First-principles data

- free-standing (001) slab of polar orthorhombic (Pca21) ZrO$_{2}$ with 6 cation layers, c-polar, 1×2 cell, 2 OH⁻ on the +P face and 2 H⁺ on the −P face, 1 Al-for-Zr and 1 F-for-O per 53 Å² cell, dopants in the surface cation layer at the −P end: r2SCAN+rVV10 (remark: not checked against measurements) E$_{sol}$ per Al (corundum + HF → monoclinic ZrO$_{2}$ + H$_{2}$O) -1.404 eV per Al
- a shorted capacitor of polar (Pca21) Hf0.5Zr0.5O2 (001) between O-ended RuO2(100) electrodes, 8 cation planes thick, ordered alloy, rutile RuO2 strained to fit the film, abrupt single-domain model, polarization counted from cubic fluorite, with 1 O added for each outermost cation at its top interface, polarized toward the top interface, at the interface that the polarization points away from: r2SCAN+rVV10 (remark: not checked against measurements) Hf(film)–O(electrode) contacts per unit interface area 5.0 per nm², shortest Hf(film)–O(electrode) distance 2.20 angstrom, average Hf(film)–O(electrode) contact distance 2.24 angstrom, Zr(film)–Ru(electrode) contacts per unit interface area 7.6 per nm², shortest Zr(film)–Ru(electrode) distance 2.97 angstrom, average Zr(film)–Ru(electrode) contact distance 3.47 angstrom
- silicon-rich amorphous SiN:H network in which H makes up 13% of the atoms (Si$_{52}$N$_{56}$H$_{16}$ cell), reaction Si-Si + HCl → Si-Cl + H-Si of one molecule with one Si-Si bond, at a representative 2.41 Å Si–Si bond, attacked Si coordinated by 1 H, 2 N and 1 Si, leaving Si by 3 N and 1 Si at 107°, 110° and 111° to the bond: transition-state theory on r2SCAN+rVV10 (remark: not checked against measurements; the glass is a bond-switching model; other bonds change too; no tunnelling or back reaction) decadic logarithm of the kinetic prefactor in s⁻¹ with the zero-point vibrational term at 900 °C 13.2
- amorphous In-Ga-Zn oxide (In:Ga:Zn = 1:4:1), O atom (bonded to 3 Ga; 2.33 Å from the defect) at interstitial H (charge -1; as H on metal; nearest metals Ga at 1.8 Å, In at 1.9 Å, Ga at 2.2 Å, Ga at 3.2 Å and Ga at 3.3 Å): HSE06 on r2SCAN geometries (remark: such values missed their lab check; a learned potential made the glass; usually not the lowest form at this charge; includes a lasting rearrangement of the glass) C_Q (e²qQ/h) of ¹⁷O 5.75 MHz
- GaAlAs$_{2}$ (P-4m2) containing 1.4×10²¹ Be atoms/cm³ in place of 12.5% of the Al atoms, ordered-alloy model without spin-orbit coupling, periodic arrangement of neutral dopant atoms, undoped bulk r2SCAN cell dimensions: HSE06 on r2SCAN geometries (remark: this method missed its lab check) ΔE$_{BM}$ (pristine host, rigid-band model, equal hole density) 0.389 eV, optical effective mass m*$_{opt}$ (undoped host, rigid bands, same hole concentration) 0.494 m₀, unscreened plasmon energy of the undoped host at matched hole density in the rigid-band approximation (RBA) 1.95 eV
- decomposition of CH$_{3}$CHCH$_{3}$* into CH$_{3}$CHCH$_{2}$* and H* over Si/Ti-terminated TiSi$_{2}$(131) in the C54 phase (lattice constants ordered a < b < c): rev-vdW-DF2 (remark: this method missed its lab check) E$_{TS}$ − E$_{IS}$, with the adsorbed reactant as initial state 0.68 eV
- parallel heterobilayer of MgBr$_{2}$ on ZrSe$_{2}$ in the stacking midway between AbC AbC and AbC BcA, stacking order: bottom → top, anions: uppercase, in-plane lattices: strained to match: r2SCAN+rVV10 (remark: not checked against measurements) interlayer sliding energy measured from the AbC AbC registry 16.53 meV per unit cell, interlayer gap Δz between the interfacial atomic planes 3.349 angstrom, out-of-plane potential difference (top minus bottom, in vacuum) 101.9 mV
- AlTi (space group P4/mmm), $\mathrm{Cl_{i}}$ diffusion, in the (001) plane, where transport is slowest: RPBE + harmonic transition-state theory on rescaled r2SCAN geometries and vibrations (remark: not checked against measurements; run without spin, though r2SCAN would give the crystal moments; most of the impurity would be trapped at vacancies, so a measured diffusivity would be lower) log₁₀[D(100 °C)/(m² s⁻¹)] -26.9, log₁₀[D(400 °C)/(m² s⁻¹)] -17.5, log₁₀[D(800 °C)/(m² s⁻¹)] -13.2, activation energy for diffusion from the Arrhenius slope at 400 °C 1.55 eV, base-10 logarithm of the Arrhenius prefactor for diffusion in m²/s at 400 °C -5.9
- α-Al2O3 (space group R-3c), C on Al's site next to Zn on Al's site, charge +1, C1 symmetry, local vibrational mode: the highest of 3, mainly a stretch of O-C: RPBE at r2SCAN's lattice (remark: its lab check passed, but had no case like this) mode frequency (harmonic) 1422 1/cm
- m-HfO$_{2}$(001) on a-SiO$_{2}$, O atom (bonded to 1 Si at 1.58 Å and 1 Hf at 2.03 Å with an angle of 114°; 3.2 Å from the defect's centre; 0.3 Å into the amorphous SiO2 from the interface) at an O vacancy with 2 Al in place of 2 Hf beside it (charge 0; 1.3 Å into the monoclinic HfO2 from the interface) in a stack: PBEsol ΔSCF on HSE06 geometries (remark: atoms' shifts narrowly missed their lab check; one small model of the interface) ΔE$_{B}$(O 1s) relative to the same atom in the defect-free system -0.65 eV, initial-state term of ΔE$_{B}$(O 1s) relative to the same atom in the defect-free model -0.75 eV, ΔE$_{B}$^final(O 1s), screening term only, vs. the same atom without the defect 0.10 eV
- NH$_{2}$/Ge(100)-(2×1) with SH and H on opposite ends of each dimer and every SH on the same side of the row, coverage 0.78 per nm², reacted: NH3 (with H from the surface, on Ge): r2SCAN+rVV10 (remark: not checked against measurements; electrons probably enter the slab's conduction band, so it's sensitive to the cell and method; other products may be lower) energy change on reactive adsorption of the gas-phase molecule (negative if exothermic) -2.12 eV
- amorphous As2Se3, one He atom, at one cell's bottleneck, centred 2.32 Å from the nearest atom of the undisturbed glass, closest contact He to As 2.68 Å, at the transition state: r2SCAN+rVV10 (remark: a learned potential made the glass) Bader effective charge of helium -0.04 e, max. glass-atom displacement 0.46 angstrom, distortion energy of the glass matrix 0.15 eV
- GaF3(01-12) at its sixfold site, reaction Ga(NMe2)2* + F* + HNMe2(g) → Ga(NMe2)3* + HF(g) at a top Ga atom (originally bonded to 6 F), 2.01 nm² cell: rev-vdW-DF2//r2SCAN+rVV10 (remark: not checked against measurements; a state may be metastable) reaction energy of the ligand's uptake -0.03 eV
- stack of α-In2Se3 (fourfold side up), α-In2Se3 (fourfold side down) and α-In2Se3 (fourfold side down) (bottom to top) in AcBbA CaAbC BcCaB stacking, stacking notation starts at the bottom, capitals mark anions: optB86b-vdW (remark: not checked against measurements) lattice parameter fixed to that of the isolated monolayer 4.047 angstrom
- antipolar orthorhombic (Pbca) HfO2 with Sc on 6.25% of the cation sites and H on 3.12% of the anion sites, stress-free, one quasi-random Hf30Sc2O62H2 cell: DFT-LDA (remark: not checked against measurements) shortest edge length of the pseudo-cubic unit cell 4.946 angstrom, middle pseudocubic lattice parameter 5.004 angstrom, max(a$_{pc}$, b$_{pc}$, c$_{pc}$) 5.167 angstrom
- the reaction Ir(acac)(CO)2* → Ir(CH3C(O)CC(CH3)O)(CO)2* + H* on Ir(211) precovered with 7.7 CO per nm², 1.82 nm² cell, acac: acetylacetonate: harmonic transition-state theory on optB88-vdW//rev-vdW-DF2 (remark: the same calculation in rev-vdW-DF2 missed its lab check on clean surfaces' barriers; an adsorbed state may be short-lived; it may split as it lands; the barrier may be far too high, as the path may not begin at the reactant's lowest pose; may be too fast, as any rise to the separated fragments isn't counted) log10 k$_{fwd}$ (s⁻¹) at 200 °C 6.3, log10 k$_{fwd}$ (s⁻¹) at 300 °C 7.4, log10 k$_{fwd}$ (s⁻¹) at 400 °C 8.3
- monoclinic HfO$_{2}$ (space group P2$_{1}$/c), hafnium-site scandium, charge +1, spin 1, about C1 symmetry, nucleus: Sc with 7 O at 2.11 to 2.21 Å, part of the defect, 2.16 Å from the atom with the most spin: r2SCAN on HSE06 geometries (remark: a lower, rearranged state exists) net unpaired spin inside the atomic Voronoi polyhedron -0.019 electrons
- GeO$_{2}$/Ge(001), O atom (bonded to 2 Ge at 1.74 to 1.78 Å with an angle of 140°; 3.7 Å from the defect's centre; 1.8 Å into the amorphous GeO2 from the interface) at a Ge dangling bond (backed by three Ge) (charge 0; spin moment 1 μB; 0.8 Å into the Ge from the interface) in a stack: HSE06 ΔSCF (remark: atoms' shifts narrowly missed their lab check; one small model of the interface; the mean of any spin-split line) O 1s core-electron binding energy shift (ΔCEBE), zeroed at the interior average of the amorphous GeO$_{2}$ film without the defect -0.67 eV
- 4H-SiC, silicon-site mercury, at the h site of the Si sublattice in 4H, 0 charge state, total spin 1, near-Cs symmetry: PBEsol on HSE06 geometries (remark: such values missed their lab check; not corrected for spin contamination; values under 150 MHz may be the supercell's) electron spin dipole-dipole part of the fine-structure parameter D 1618 MHz, magnitude of the zero-field splitting parameter E (spin-spin contribution only) 4 MHz
- ZnGaInO$_{4}$ (space group P2/m), nitrogen–vacancy defect pair ($\mathrm{N_{O}}$–$\mathrm{V_{In}}$), Ga and Zn ordered in rows, charge +1, spin 1/2, on the In site with 6 O at a mean 2.19 Å and the O site with 1 Ga and 3 In at a mean 2.15 Å, about C1 symmetry, nucleus: Ga with 5 O at 1.86 to 2.11 Å, 2.95 Å from the atom with the most spin: HSE06 hybrid DFT (remark: the isotropic part lacks core polarization) principal value of A(⁶⁹Ga) closest to zero 21.0 MHz, gallium-69 hyperfine parameter along the principal axis of second-strongest coupling 21.2 MHz, gallium-69 hyperfine parameter along the principal axis of strongest coupling 26.3 MHz
- P21/c monoclinic phase of Hf$_{0.5}$Zr$_{0.5}$O$_{2}$ with La dopants on 12.5% of cation sites and Mo co-dopants on 6.25%, 0 GPa, Hf$_{13}$Zr$_{13}$La$_{4}$Mo$_{2}$O$_{64}$ quasirandom supercell, single configuration: r2SCAN meta-GGA (remark: not checked against measurements; the monoclinic phase is strongly distorted) energy relative to the polar orthorhombic Pca2_1 phase -33.9 meV per formula unit
- indium zinc oxide (amorphous, 1 In per 5 Zn), O atom (bonded to 2 In and 2 Zn; 3.54 Å from the defect) at an O vacancy (charge +2; the missing O was bonded to 4 Zn; nearest metals Zn at 2.1 Å, Zn at 2.4 Å, Zn at 2.5 Å, Zn at 3.1 Å and Zn at 3.2 Å): r2SCAN meta-GGA (remark: not checked against measurements; a learned potential made the glass; includes a lasting rearrangement of the glass; without the cell's charged background, about 0.2 eV higher per unit of positive charge; with the core hole its sign may differ) O 1s XPS binding energy shift (initial-state approximation) referenced to the mean of all O sites in the defect-free film 0.37 eV, defect-induced initial-state shift in the O 1s binding energy of the same atom 0.46 eV
- H-decorated V_O near the interface of Hf$_{0.5}$Zr$_{0.5}$O$_{2}$/SiO$_{2}$/Si(001), 0.1 Å into a-Hf$_{0.5}$Zr$_{0.5}$O$_{2}$ from interface 2 (first SiO$_{2}$-Hf$_{0.5}$Zr$_{0.5}$O$_{2}$ interface): HSE06 hybrid DFT (remark: one site in one model) net magnetic moment (spin only) in charge state +1 0.00 Bohr magnetons, nearest-neighbour distance of the H atom (H–Zr), q = +1 2.055 angstrom, partial charge of the hydrogen atom from intrinsic atomic orbitals, charge state +1 -0.31 e
- interstitial H in amorphous In-Zn oxide (In:Zn = 2:1), 168-atom sample no. 6: r2SCAN meta-GGA (remark: a learned potential made the glass; not checked against measurements) average energy across every O site relative to the most stable form found, +1 charge state 0.64 eV